According to DFT-r2SCAN, TiPd9Bi2 [No. 123] has a dNN(Pd–Pd) of 2.72 Å, a shortest Ti–Pd distance of 2.72 Å and a shortest Pd–Bi distance of 2.85 Å. At the DFT-r2SCAN level, FrK2Ga9 [No. 119] shows a dNN(Ga–Ga) of 2.44 Å, a shortest Fr–Ga distance of 3.66 Å and a shortest K–Ga distance of 3.67 Å. At the DFT-r2SCAN level, Pt3CuSn [C2/c] shows a shortest Pt–Cu distance of 2.64 Å and a shortest Pt–Sn distance of 2.70 Å. According to DFT-r2SCAN, BaPdIn4 [No. 63] has a shortest Pd–In distance of 2.66 Å, a dNN(In–In) of 2.96 Å and a shortest Ba–In distance of 3.43 Å.